NaPbIrH6 [F-43m]
functional: DFT-r2SCAN
atomic volume: 11.4 Å3/atom

monoclinic TaW2MoSe8 [Cm], Te_Se defect (site 8 of 8), doped with 6.25% tellurium
functional: r2SCAN+D3(BJ)
remark: doubtful: the cells may differ in a second way, such as a distortion that only some of them made, so their differences needn't come from the stated change
density of states N(E) averaged over approximately EF ± 0.4 eV: 0.210 states/eV per atom

Ga5Ge [Cmmm]
functional: SG4
density of states N(E) averaged over approximately EF ± 0.2 eV: 0.364 states/eV per atom

monoclinic NaLiZnSe2 [C2/m]
functional: DFT-HSE06
a-axis lattice constant: 13.93 Å
lattice constant b: 4.079 Å
cell length c: 9.986 Å
calculated density: 3.746 g/cc
average nearest-neighbor distance: 2.600 Å
conventional unit-cell parameter β: 127.7 deg

tetragonal Ti2TaNi2Al5 [P4/mbm], (101) surface, film thickness 5.3 Å
functional: DFT-r2SCAN
surface formation energy: 2.11 J m-2

tetragonal ScTi4In5 [P4/mmm]
functional: DFT-HSE06
remark: doubtful
net magnetization: 0.22 Bohr magnetons per atom

monoclinic HgZn2S3 [P2_1], (110) surface, film thickness 3.8 Å
functional: DFT (LDA)
remark: doubtful: it includes the strain energy of another functional's geometry
surface formation energy: 0.39 J m-2

SrPb2Te3 [P-3m1]
functional: LAK
electron effective mass: 0.22 m₀

orthorhombic SrRh2SiGe [Cmme]
functional: DFT-r2SCAN
a-axis lattice constant: 6.019 Å
lattice constant b: 6.031 Å
cell length c: 9.944 Å

cubic BaScO3 [Pm-3m], Bi_Sc defect, substitution level 1/8
functional: DFT-r2SCAN
a-axis lattice constant: 4.181 Å
average distance from the dopant site to its 6 nearest neighbors: 2.081 Å
relative change in volume per atom: 0.416 %

orthorhombic MnCo2 [Cmcm]
functional: DFT (LDA)
density of states N(E) averaged over approximately EF ± 0.2 eV: 1.200 states/eV per atom

Fe2Si [P4/mmm], Co substituting for Fe (next to 12 Fe and 2 Si), 1 in 16
functional: DFT-PBEsol
density of states N(E) averaged over approximately EF ± 0.4 eV: 0.761 states/eV per atom
electron spin polarization in an energy window around EF: 11.02 %
net μ_spin per cell: 17.34 μB
max. atomic spin moment ms: 2.649 μB